Simulation summary

r²SCAN+rVV10 gives Rb2PbU3S8 [R3m] a calculated band gap of 0.40 eV.
r2SCAN gives triclinic SnGa₂In₅ [P-1] a calculated band gap of 0.00 eV.
HSE06 predicts that triclinic PtCsH₂F₈ [P-1] has a calculated band gap of 1.78 eV.
r2SCAN predicts that tetragonal In₂Cu₄Sr [I4/mcm] has a calculated band gap of 0.00 eV.